First-principles data

Crystal & Functional & Remark & Static dielectric constant \\
\hline
C$_{0.59}$Si$_{0.35}$H$_{0.06}$ glass (density 2.712 g/cm³) & r2SCAN & a learned potential made the glass & 14.3 \\
amorphous Si69Ca31 oxynitride with 45% N & r2SCAN & a learned potential made the glass & 9.42 \\
Si–C–N glass (40 at.% Si, 40 at.% C and 20 at.% N, density 2.965 g/cm³) & r2SCAN & a learned potential made the glass & 10.8 \\
amorphous Zn52Ga48 oxide & r2SCAN & a learned potential made the glass & 12.6 \\
La$_{2}$O$_{3}$ glass & r2SCAN & a learned potential made the glass & 25.8 \\
amorphous Si51Al25Y24 oxynitride with 8% N & r2SCAN & a learned potential made the glass & 8.66 \\
Si$_{0.43}$La$_{0.24}$Nb$_{0.19}$Al$_{0.14}$O$_{1.905}$ glass & r2SCAN & a learned potential made the glass & 12.1 \\
amorphous Si70Al20Ca10 oxide & r2SCAN & a learned potential made the glass & 5.19 \\
Ge$_{42}$S$_{38}$Te$_{20}$ glass & r2SCAN & a learned potential made the glass & 14.6 \\
Al$_{0.44}$Si$_{0.39}$Ge$_{0.17}$O$_{1.78}$ glass & r2SCAN & a learned potential made the glass & 6.28 \\
Si$_{0.58}$K$_{0.3}$Ba$_{0.06}$Ge$_{0.06}$O$_{1.49}$ glass & r2SCAN & a learned potential made the glass & 5.83 \\
As$_{27}$S$_{48}$Se$_{17}$Si$_{8}$ glass & r2SCAN & a learned potential made the glass & 7.45 \\
As$_{50}$P$_{8}$Se$_{42}$ glass & r2SCAN & a learned potential made the glass & 11.8 \\
Si$_{0.94}$Y$_{0.06}$O$_{x}$N$_{y}$ glass (N/(N+O) = 0.35) & r2SCAN & a learned potential made the glass & 6.28 \\
Zn$_{0.51}$Ge$_{0.23}$W$_{0.2}$Ga$_{0.06}$O$_{1.66}$ glass & r2SCAN & a learned potential made the glass & 10.7 \\